Computed values

aqueous Sn(OH)3-OGa(OH)2(H2O), before any attack on the bond shown by the dash by B3LYP-D4/C-PCM -> r(Sn–O_leaving) 1.947 Å
polar o-phase of ZrO2 (Pca2_1) with Ge substituting 3.12% of the cations and 3.12% of the O sites left vacant without charge compensation, mechanically free, single Zr31GeO62 SQS, monodomain, long axis as 1, polarization as 3, sign of P taken from the fluorite reference by DFT-HSE06 (remark: not checked against measurements) -> C44 83 GPa, C55 76 GPa, C66 107 GPa
amorphous SiO2 with 4.1 OH per nm², etch step (*O)3Si(OH) + COF2(g) → (*O)3SiF + COF(OH)(g) (COF2 replacing OH), at a site where one Si atom starts bonded to O at 1.59, O at 1.61, O at 1.64, O at 1.65 Å, 1.45 nm² cell by ωB97M-V//r2SCAN+rVV10 (remark: not checked against measurements; one patch of a glass that a learned potential made; one site of one small amorphous model; the surface is metastable, as it has a lower form) -> adsorption energy E_ads prior to reaction, with negative values for exothermic adsorption -0.47 eV, reaction energy at infinite separation of both reactants and products -0.71 eV, energy change from the separated reactants to the products as adsorbed, desorption not included -1.08 eV, energy of the desorbed gaseous product relative to its adsorbed state 0.37 eV
Al3Sc [Pm-3m], Ti_Sc at the (111) APB, one half-crystal displaced by 1/2[1-10] relative to the other by DFT-r2SCAN (remark: not checked against measurements; the reference site may not be converged) -> E_seg at the site nearest the fault plane, negative for binding -0.256 eV, change in fault energy per 1% of sites, estimated for a dilute random solid solution -2.6 mJ/m²
dissociation of adsorbed BHCl2 into adsorbed BHCl and Cl on Co(0001) by harmonic transition-state theory on optB88-vdW//rev-vdW-DF2 (remark: the same calculation in rev-vdW-DF2 missed its lab check on barriers) -> decadic logarithm of the forward rate coefficient in s⁻¹ at 200 °C 11.6, decadic logarithm of the forward rate coefficient in s⁻¹ at 300 °C 11.8, decadic logarithm of the forward rate coefficient in s⁻¹ at 400 °C 12.0, log10 of the reverse reaction rate per site in s⁻¹ at unit coverages and 300 °C 6.3, log10 of the reactive sticking probability at 300 °C 0.0
Si, indium–vacancy pair (In_Si–V_Si), lowest-energy structure taken separately for each charge by DFT-HSE06 -> P_min (q = 0), lowest principal value of the elastic dipole tensor Pij (P > 0 for expansion) -17.1 eV, second-largest principal component of the elastic dipole tensor for charge state 0 (positive if the defect expands the lattice) -5.6 eV, largest principal value of the elastic dipole tensor in charge state 0 (positive for lattice expansion) 0.5 eV
bare Ir(111), surface Ir atom (bonded to 9 Ir, and to O of the adsorbate; level with the adsorbate-free surface's top heavy atom) beside intact adsorbed MeOH, coverage 0.98 per nm² by r2SCAN on r2SCAN+rVV10 geometries -> Bader atomic charge q(Ir) in the electronic ground state 0.12 e, Ir Bader charge (core-hole state, incl. hole charge) -0.04 e
CH2C(O)CHC(CH2)O* dissociation into CH2C(CH)O* and CH2CO* on Ru(10-15) by harmonic transition-state theory on r2SCAN+rVV10//rev-vdW-DF2 (remark: the same calculation in rev-vdW-DF2 missed its lab check on barriers) -> decadic logarithm of the forward rate coefficient in s⁻¹ at 200 °C 2.6, decadic logarithm of the forward rate coefficient in s⁻¹ at 300 °C 4.5, decadic logarithm of the forward rate coefficient in s⁻¹ at 400 °C 5.9, log10 of the reverse reaction rate per site in s⁻¹ at unit coverages and 300 °C 5.0